formula; space group; case; theory; remark; result
CdZnPb2As4; I-4; -; PBEsol+D3(BJ); doubtful: it includes the strain energy of another functional's geometry; formation energy per atom 0.13 eV atom⁻¹
Mg2In7(0001) surface; P-31m; 14.4 Å thick; HSE06; doubtful; density of states within about 0.2 eV of the Fermi energy 0.362 states/eV per atom
Sc6Ga2N; Fm-3m; zinc atom occupying a gallium lattice site (ZnGa), 1 out of 8; HSE06; -; substitution energy 0.72 eV
NaCl-type PuTe(110) surface; -; 10.9 Å thick; LDA; -; work function φ 3.34 eV
Ba3Au4(010) surface; Immm; 11.7 Å thick; r²SCAN+D3(BJ); -; work function φ 2.53 eV
orthorhombic Cu2ZnSiS4; -; mercury atom occupying a copper lattice site (HgCu), 1 out of 8; r2SCAN; -; "a-axis lattice constant 7.284 Å; unit cell dimension b 6.570 Å; unit-cell parameter c 6.177 Å; change in cell volume per atom 3.113 %"
BaTb2PdO5; P4/mbm; -; PBEsol+SOC; doubtful; "largest on-site spin moment 5.737 μB; largest orbital moment magnitude on any atom 1.528 μB"
Na2Cu3Ge4O12; P-1; antimony atom occupying a germanium lattice site (SbGe) (5-fold site), 1 out of 8; r²SCAN+D3(BJ); not the ground state; "cell spin magnetic moment 5 μB; largest on-site spin moment 0.670 μB"
Cs2Rb2OAt2; I4/mmm; -; PBEsol; -; V/N 43.5 Å³/atom
Sn6GeSi9; Cm; neutral silicon-site vacancy (VSi) (site 7 of 9), 48-atom supercell, referenced to the pure elements; r2SCAN; doubtful: a label or description may not fit the structure that was computed; E_form 0.19 eV
Sr2SnO4; Cmce; titanium atom occupying a strontium lattice site (TiSr), 1 out of 8; r2SCAN; doubtful: two programs disagree under PBEsol; substitution energy 1.54 eV
Sc2Te3(11-20) surface; R-3; 10.6 Å thick; vdW-DF-cx; -; electron affinity 4.81 eV